First-principles data

formula  symmetry  theory  remark  result
TlCuUS4  P21/m  r²SCAN  -  U magnetic moment 1.46 Bohr magnetons
ordered In0.5Ga1.5O3  P-1  r²SCAN  -  mean Bader charge on indium atoms 1.99 e; mean Bader charge on gallium atoms 1.97 e; mean Bader charge on oxygen atoms -1.32 e
Mn2Pd4InSb  R-3m  r²SCAN  -  G-modulus 29.2 GPa; elastic modulus 81.6 GPa; ν 0.40; D_calc 9.78 g/cm³; bulk modulus under hydrostatic loading 135 GPa; A_U 8.7
Ca2H3B5O11  C2  r²SCAN  -  formation enthalpy -2.5 eV/atom
SrCo2Sb2  I4/mmm  r²SCAN  -  formation enthalpy -0.3 eV/atom
Y5ZrIr6  Immm  r²SCAN  -  formation enthalpy -0.9 eV/atom
MgAg2Bi  P4/mmm  r²SCAN  -  G-modulus 14.0 GPa; elastic modulus 39.2 GPa; ν 0.40; D_calc 8.75 g/cm³; bulk modulus under hydrostatic loading 66.1 GPa; A_U 4.1
Ca2TeO5  C2/c  r²SCAN  -  band gap pressure coefficient 42.4 meV/GPa; calculated volumetric deformation potential of the energy gap -4.62 eV; calculated direct band gap deformation potential ∂E_g,dir/∂ln V -4.44 eV; bulk modulus under hydrostatic loading 109 GPa
CH2N6O2  P-1  r2SCAN+rVV10 shifted to the HSE06 gap  -  n (λ = 589 nm, E at 27° to b) 1.59; refractive index approximately perpendicular to (001) at a wavelength of 589 nm 1.90; principal refractive index at 589 nm (18° from a) 2.03
NdMoO4Cl  Pbam  HSE  4f levels left out  calculated smallest valence-to-conduction band separation at the same k-point 4.10 eV
Zr2PSe2  R-3m  r2SCAN+rVV10  -  density of states at the Fermi level 0.30 per eV per atom
Ni2Rh4Sn2B  I4/mmm  r²SCAN  -  formation enthalpy -0.4 eV/atom
La3Zn2Ga  Cmmm  r²SCAN  -  principal EFG component V_zz at the Zn site -0.38 ×10²¹ V/m²; Zn quadrupolar asymmetry parameter η_Q 0.25; absolute value of eQV_zz/h at the zinc nucleus 1.11 MHz; max. NQR freq. (Zn) 0.330 MHz; principal EFG component V_zz at the Ga site -1.60 ×10²¹ V/m²; Ga quadrupolar asymmetry parameter η_Q 0.61
K3Po2S  P-62m  r2SCAN+rVV10  -  minimum S–S interatomic distance 2.15 Å; minimum K–S interatomic distance 3.13 Å; minimum Po–Po interatomic distance 3.17 Å
Ba2Nd2Cu2Ti2O11  P4/mmm  r²SCAN  4f levels left out; 4f moments left out  band gap pressure coefficient 6.8 meV/GPa; calculated volumetric deformation potential of the energy gap -0.96 eV; log-log slope of magnetic moment versus volume 0.09; bulk modulus under hydrostatic loading 141 GPa
K2PdH4  I4/mmm  r2SCAN + SOC  -  energy separation of the spin-split valence bands 0.00 meV; k-linear spin-splitting coefficient of the valence band 0.00 eV Å; energy separation of the spin-split conduction bands 0.00 meV; spin-splitting coefficient α_CB 0.00 eV Å
C12H12CoN2O6V2  P-1  HSE  -  calculated smallest valence-to-conduction band separation at the same k-point 3.16 eV
CuZnCl4  P-1  HSE  -  calculated smallest valence-to-conduction band separation at the same k-point 3.02 eV
ScNiRhCu  Pmmm  r²SCAN  -  plasma frequency 4.28 eV; square root of the mean-square Fermi velocity 4.09 ×10⁵ m/s; ρ_0λ product 11.6 ×10⁻¹⁶ Ω m²; min. plasma freq. 3.79 eV; largest principal value of ω_p 4.72 eV; electrical resistivity times electron mean free path (ρ·λ) for transport along the best axis 9.81 ×10⁻¹⁶ Ω m²
Sc3Mg2Cu2  Cmmm  r²SCAN  -  density of states at the Fermi level 0.89 per eV per atom
SrMg2RhZn  P4/mmm  r²SCAN  -  cell volume per atom 24 Å^3/atom
Gd3CdAlS7  P63  r²SCAN  -  minimum Al–S interatomic distance 2.25 Å; minimum Cd–S interatomic distance 2.62 Å; minimum Gd–S interatomic distance 2.78 Å
Na3Cd2OsO6  C2/m  r2SCAN shifted to the HSE06 gap  -  n(589 nm, E ⊥ ab) 2.03; n (λ = 589 nm, E at 25° to b) 2.30; principal refractive index at 589 nm (25° from a) 2.48
Ba2MgGa4Sn3  P-4m2  r²SCAN  -  plasma frequency 4.21 eV; square root of the mean-square Fermi velocity 7.66 ×10⁵ m/s; ρ_0λ product 23.1 ×10⁻¹⁶ Ω m²; min. plasma freq. 1.18 eV; largest principal value of ω_p 5.09 eV; electrical resistivity times electron mean free path (ρ·λ) for transport along the best axis 16.0 ×10⁻¹⁶ Ω m²